Computed values

DFT-r2SCAN gives Nb at the [1-10] Σ11 (332) symmetric tilt grain boundary in bcc Mo (solute on the Mo site 1.9 Å away from the interface plane, boundary area of 0.93 nm² per solute atom) (remark: this method missed its lab check) a segregation energy relative to a substitutional site in bulk Mo (negative = favorable segregation) of 0.25 eV.